DFT results

formula  case  functional  remark  energy cost of removal at the easiest site found, with any ligands abstracted from the surface [eV]
(0001) surface of fluorinated α-Al2O3, 15.3 bridging fluorine atoms per nm², with a further 4.4 HF per nm² adsorbed  removal of one surface atom as H2O(g), 1.37 nm² slab cell  HSE06//r2SCAN+rVV10  not checked against measurements; a rebuilt layer, which a real surface needn't reach; an upper bound  1.05